When the P_O defect (site 3 of 3) in CuTiO3 (copper titanate) (space group P-1) (1 in 18) is calculated with HSE06, the calculated largest spacing between adjacent energy levels near the Fermi level is 1.038 eV, the calculated highest occupied to lowest unoccupied eigenvalue gap is 0.549 eV, the total spin magnetic moment of the cell is 1 μ_B and the highest spin moment of any atom is 0.727 μ_B.
We ran HSE06 on breyite (calcium metasilicate) and found that its calculated largest spacing between adjacent energy levels near the Fermi level is 6.622 eV and its calculated highest occupied to lowest unoccupied eigenvalue gap is 6.622 eV.
We ran HSE06 on the P_C defect (site 2 of 2) in AgC2O2 (space group P21/c) (12.5% P) and found that its calculated largest spacing between adjacent energy levels near the Fermi level is 0.479 eV and its calculated highest occupied to lowest unoccupied eigenvalue gap is 0.000 eV.
When P substituting for As in Ag3AsS4 (space group I-42m) (1 in 5) is calculated with RS-DDH, the calculated largest spacing between adjacent energy levels near the Fermi level is 1.473 eV and the calculated highest occupied to lowest unoccupied eigenvalue gap is 1.473 eV.